bare Ru(0001), acetylacetone (enol) adsorbed, 1.01 nm² cell, gas at 10 Pa by transition-state theory on optB88-vdW//r2SCAN+rVV10 (remark: not checked against measurements) -> log10 of the equilibrium fractional coverage by the intact molecule, ignoring reactions (250 °C) -0.8
4H-SiC, S at the Si position complexed with a Si monovacancy (SSi–VSi), at the energy minimum of the migration path by r2SCAN (remark: a rival form or path lies close; not checked against measurements) -> relaxation volume (charge -2, Fermi level at the valence band top) -0.9 Å³, relaxation volume (charge -2, Fermi level at the conduction band bottom) -1.7 Å³
zinc-blende BAs, B monovacancy (VB), net magnetization 2 μB (q = -1), 1 μB (q = -2) by HISS (remark: the spin is unsure; such values missed their lab check) -> emission width at 0 K (hole capture at charge -2) 0.10 eV
gas-phase dissociative ionization e⁻ + InBr3(NCMe) → InBr3⁺ + MeCN + 2 e⁻, NCMe: acetonitrile by r2SCAN-D4//ωB97X-D3(BJ) (remark: not checked against measurements) -> thermochemical threshold energy at 0 K 10.87 eV
gas-phase reaction WPhF5 → WF5 + Ph by a collision-limit estimate on CCSD(T)//PBE0-D3(BJ) (remark: not checked against measurements) -> log10 of an upper bound on the high-pressure rate constant in s⁻¹ (200 °C) -7.0, log10 of an upper bound on the high-pressure rate constant in s⁻¹ (300 °C) -2.3, log10 of an upper bound on the high-pressure rate constant in s⁻¹ (400 °C) 0.9
RuCl/Al-terminated RuAl(100) with an C precoverage of 5.6 nm⁻², 1.07 nm² surface supercell by RPBE//rev-vdW-DF2 (remark: the same calculation in rev-vdW-DF2 missed its lab check on clean surfaces; the surface itself rearranges; the layer rearranges into a higher form than its reference, and a lower one may exist) -> formation energy (against Ru(s), HCl(g) and H2(g)) -1.16 eV, change in adsorption energy from the clean surface (positive if weaker) -0.50 eV
amorphous TiO2 with 4.1 OH per nm², reaction O-H* + Mo(NtBu)2(NMe2)2 → O-Mo(NtBu)(NHtBu)(NMe2)2* (Mo(NtBu)2(NMe2)2 = bis(tert-butylimido)bis(dimethylamido)molybdenum), 1.46 nm² cell by r2SCAN+rVV10 (remark: one patch of a glass that a learned potential made) -> length of the new H-N bond in the product 1.02 Å, length of the new Mo-O bond in the product 2.35 Å
W_Ir at the Σ3 (112)[11̄0] STGB in CsCl-type IrAl, X_Ir substitutional at the GB, distance to GB plane 1.4 Å, one X atom per 0.88 nm² by r2SCAN (remark: not checked against measurements) -> segregation energy from a substitutional site in bulk IrAl (negative if bound) 0.23 eV
monoclinic HfO₂, Ir at the Hf position (IrHf), net magnetization 0 μB (q = +1), 1 μB (q = 0) by DD-r2SCAN (remark: the spin is unsure; a lower electronic state was found; the host also self-traps holes; such values missed their lab check) -> vertical emission energy if radiative (hole capture at charge 0) 0.46 eV, vertical photoionization energy (hole release from charge +1) 3.43 eV
oxygen vacancy in amorphous indium–gallium–zinc oxide (In:Ga:Zn atomic ratio 1:4:1), S4 (174-atom structural model) by r2SCAN + transition-state theory (remark: a learned potential made the glass; not checked against measurements) -> log10 of the defect's diffusivity in cm²/s (charge +2, at 100 °C) -13.2, log10 of the defect's diffusivity in cm²/s (charge +2, at 200 °C) -10.6, log10 of the defect's diffusivity in cm²/s (charge +2, at 300 °C) -9.0, log10 of the defect's diffusivity in cm²/s (charge +2, at 400 °C) -7.9
Q³ α-cristobalite SiO₂(101) surface (4.9 SiOH nm⁻²), band of the antisymmetric C-H stretch of CH2 bonded to two C (mixed with the antisymmetric C-H stretch of CH2 bonded to C and Si; one mode per cell) at the reacting site after the step O-H* + Si(nPr)Cl3 → O-Si(nPr)Cl2* + HCl, 1.6 nm² supercell by rev-vdW-DF2 (remark: the product may have lower forms) -> mean length of the stretching bonds 1.105 Å
interstitial O in a non-crystalline In-Ga-Zn mixed oxide (In:Ga:Zn = 3:2:1 by moles of metal), at a site where it rests at charge 0 as a peroxide ion, with O bonded to Ga at 1.94 Å, Ga at 2.00 Å, and O bonded to Zn at 1.97 Å, Zn at 2.35 Å by HSE06 (relaxed in HSE06) (remark: a learned potential made the glass; not checked against measurements, and a related check on crystals missed; the RPA puts such levels lower in energy; one site in one model) -> transition level below conduction band (0/-2) 0.88 eV
gaseous Sc(OH)⁺, doublet, cation of: hydroxoscandium by ωB97X-D3(BJ) -> Hirshfeld charge on the Sc atom 1.19 e, Hirshfeld charge on the hydroxo ligand -0.19 e, Hirshfeld spin population on the Sc atom 1.00, Hirshfeld spin population on the hydroxo ligand 0.00
clean (111) surface of copper, reaction CoCp2 → CoC5H5* + C5H5* (CoCp2 = bis(cyclopentadienyl)cobalt), 0.88 nm² slab cell, gas phase at 10 Pa by transition-state theory on optB88-vdW//r2SCAN+rVV10 (remark: r2SCAN+rVV10 missed its lab check on sticking probabilities; a higher saddle may lie on the way; with estimated vibrations) -> log10 of the net rate per site in s⁻¹, ignoring competing reactions (150 °C) -7.6, log10 of the net rate per site in s⁻¹, ignoring competing reactions (250 °C) -6.3, log10 of the net rate per site in s⁻¹, ignoring competing reactions (350 °C) -5.7, log10 of the net rate per site in s⁻¹, ignoring competing reactions (450 °C) -6.6
vacancy-compensated Er-doped HfO₂ (monoclinic, P21/c) with 12.5% Er on cation sites and 3.12% vacancies on O sites, relaxed lattice parameters and positions (zero stress), one Hf₂₈Er₄O₆₂ SQS, no configurational averaging by r2SCAN+rVV10 (remark: not checked against measurements; 4f levels left out) -> computed band gap (counting any defect levels) 4.16 eV
am-InGaZnO₄, In atom (bonded to 5 O at 2.04 to 2.32 Å), sample 1, generated by quenching, no defect introduced by LAK on r2SCAN geometries (remark: such values missed their lab check, which had only other elements; a learned potential made the glass) -> quadrupole coupling C_Q of ¹¹⁵In 267 MHz
Al₇BN₈ (Cm), C interstitial defect (Cᵢ), alloy with ordered site occupancies by HSE06 -> distance from the C atom to its nearest neighbour, N (charge +4) 1.36 Å, distance from the C atom to its nearest neighbour, N (charge +2) 1.17 Å, distance from the C atom to its nearest neighbour, N (charge 0) 1.35 Å, distance from the C atom to its nearest neighbour, N (charge -1) 1.44 Å, distance from the C atom to its nearest neighbour, B (charge -2) 1.45 Å
SiCl₃CH₂SiCl₂⁺ (rearranged) + Cl + 2e⁻ channel in the electron ionization of gas-phase CH₂(SiCl₃)₂, parent molecule: bis(trichlorosilyl)methane by ωB97M-V//ωB97X-D3(BJ) (remark: not checked against measurements) -> thermochemical threshold energy at 0 K 11.42 eV
ordered Hf₀.₅Zr₀.₅O₂ (Pc), N interstitial defect (Nᵢ), polar orthorhombic phase, Hf and Zr in alternate (001) planes, charge 0, spin 1/2, about C1 symmetry, nucleus: Zr with 7 O at 2.03 to 2.27 Å, 4.58 Å from the atom with the most spin by PBEsol on HSE06 geometries -> quadrupole coupling eQVzz/h of ⁹¹Zr 15.7 MHz, net spin on the atom (in its Voronoi cell) 0.004 electrons
bare Mo(110) versus amorphous Si3N4 with 4.3 NH2 and 4.3 NH per nm², initial uptake of bis(cyclopentadienyl)dihydridomolybdenum after the inhibitor acetylacetone (enol) (100 Pa; a layer with a one-molecule gap in each cell wherever it stays), precursor at 10 Pa by transition-state theory on optB88-vdW//r2SCAN+rVV10 (no better than guessing on published processes) (remark: r2SCAN+rVV10 missed its lab check on sticking probabilities; first steps on ideal surfaces, not a film's selectivity; one patch of a glass that a learned potential made; the slab has a lower form; this approach missed its lab check on selectivity; uptake on Mo(110) may be too high) -> log10 of the uptake rate on Mo(110) over that on Si3N4 (150 °C) 13.3, log10 of the uptake rate on Mo(110) over that on Si3N4 (250 °C) 10.8, log10 of the uptake rate on Mo(110) over that on Si3N4 (350 °C) 9.2
H₂SO₄-facilitated splitting of the Si–N linkage of Si(NH₂)₃-NHSiH₃ (a molecular model of silicon nitride) by water in aqueous media, 3 additional explicit water molecules, 1 M preassociated etchant, associative pathway by PBE0-D3(BJ)/SMD//B3LYP-D4 (remark: this method missed its lab check; the vibrations don't confirm a saddle) -> Gibbs energy of the sixth transition state relative to the separated reactants (H transfer, 25 °C) -79.6 kJ/mol
the gas-phase dissociative ionization e⁻ + LaOCl → LaO + Cl⁺ + 2 e⁻ by B2GP-PLYP-D3(BJ)//ωB97X-D3(BJ) (remark: not checked against measurements) -> thermochemical threshold energy at 0 K 17.78 eV
Pt/Pt(111), single adatom at a B-type step by PBEsol -> distance to the nearest Pt atom (at the step's foot) 2.56 Å, Bader charge (at the step's foot) -0.05 e, magnitude of its Hirshfeld spin moment (at the step's foot) 0.00 μB
half-monolayer (2×1) phase of O in triply coordinated sites on Mo(110), surface Mo atom (bonded to O and 10 Mo, and to O of the adsorbate; 1.0 Å below the adsorbate-free surface's top heavy atom) beside intact adsorbed AlMe2(OiPr), surface coverage 0.89 nm⁻² by r2SCAN ΔSCF on r2SCAN+rVV10 geometries (remark: its lab check passed, but had no case like this; at best metastable, as a reacted form is lower) -> core-level Mo 3d5/2 binding energy (from the Fermi level, calibrated to one measured line) 228.23 eV, core-level Mo 3d5/2 binding-energy shift (relative to the substrate's own line) 0.34 eV, initial-state part of the Mo 3d5/2 shift (relative to the substrate's own line) 0.47 eV, final-state (screening) part of the Mo 3d5/2 shift (relative to the substrate's own line) -0.13 eV
amorphous In-Ga oxide (In:Ga = 3:1), Ga atom (bonded to 5 O; 3.42 Å from the defect) at interstitial H (charge -1; as H on metal; nearest metals Ga at 1.5 Å, In at 2.3 Å, In at 2.5 Å, In at 3.3 Å and Ga at 3.4 Å) by r2SCAN (remark: such values missed their lab check; a learned potential made the glass; usually not the lowest form at this charge; includes a lasting rearrangement of the glass) -> quadrupole coupling C_Q of ⁷¹Ga 15.1 MHz, field-gradient asymmetry η 0.53
clean (110) surface of tungsten, reaction [Cl]* + Hf(NMe2)4 → NMe2* + [Cl]Hf(NMe2)3 (Hf(NMe2)4 = tetrakis(dimethylamido)hafnium) at a full inhibitor layer of chlorotrimethylsilane (bound by SiMe3Cl → SiC3H9* + Cl*; 2.0 per nm²), 1.48 nm² surface unit cell by optB88-vdW//r2SCAN+rVV10 (remark: not checked against measurements) -> reaction energy (from the separated reactants to the adsorbed products) -0.68 eV, reaction energy (from the separated reactants to the separated products) 0.26 eV
one N atom replacing one O atom in amorphous In-Ga-Zn oxide (In:Ga:Zn atomic ratio 2:1:1), O site with d(O–Zn) = 1.94 Å and d(O–In) = 2.12, 2.14, 2.19 Å in the defect-free cell, εF at CBM, μ = ½E(N₂) and ½E(O₂) by HSE06 (remark: a learned potential made the glass; not checked against measurements, and a related check on crystals missed; a single hole may be bound too weakly; one site in one model) -> formation energy (charge 0) 5.12 eV
Ge-doped wurtzite Al₀.₇₅Sc₀.₂₅N with Ge on 18.8% of cation sites and charge-compensating vacancies on 6.25% of cation sites, zero stress, one Al₂₄Sc₁₂Ge₉N₄₈ SQS supercell, coherent switching path through the planar layered-hexagonal structure by r2SCAN+rVV10 -> volume per cation site (at the transition state) 21.67 Å³, c/a ratio (at the transition state) 1.276, computed band gap (at the transition state) 2.42 eV
Li7Sn2 (Cmmm), r2SCAN structure, axes c < a < b by r2SCAN -> mean Fermi velocity 6.17 ×10⁵ m/s
the gas-phase reaction WF6 + cyclo[CH2SiH2CH2SiH2] → W(CH2SiH2CH2SiH2F)F5, second reactant: a molecular model of a carbosilane ring of two Si; surface modeled: a low-k organosilicate by ωB97X-D3(BJ) -> reaction entropy at 298 K and 1 bar -133.0 J/(mol K), zero-point contribution to the reaction enthalpy 6.8 kJ/mol
gas-phase ligand-exchange reaction RhCl(CO)₂ + BH₃ → RhH(CO)₂ + BH₂Cl by ωB97X-D3(BJ) -> Rh-H distance (new bond in the first product) 1.52 Å, Rh-H Mayer bond order (new bond in the first product) 0.92, Hirshfeld charge on the Rh in the first product 0.08 e
Si(OEt)4 adsorbed on amorphous Si3N4 with 4.3 NH2 and 4.3 NH per nm², coverage 0.86 per nm², intact by HSE06-D3//r2SCAN+rVV10 (remark: not checked against measurements; one small patch, and a learned potential made the glass; the surface is metastable, as it has a lower form) -> adsorption energy (negative if bound) -1.05 eV